ZnHgCdBeS4 in Pm, no. 6 / PET-MAD-S 1.6 (machine-learned potential) / formation enthalpy -0.8 eV atom⁻¹
NaPCO in R-3 / GGA-PBEsol / formation enthalpy -0.8 eV atom⁻¹